Computed values

formula & space group & case & method & result \\
\hline
hexagonal CHI$_{3}$ & P6$_{3}$ & at p = 3 GPa & optPBE-vdW & cell volume per atom 25.7 Å3/atom \\
tetragonal Pb$_{3}$O$_{4}$ (lead tetroxide) & P4$_{2}$/mbc & -2.4% uniaxial deformation along [110] & GW (G0W0 from r²SCAN) & calculated lowest direct bandgap 2.277 eV \\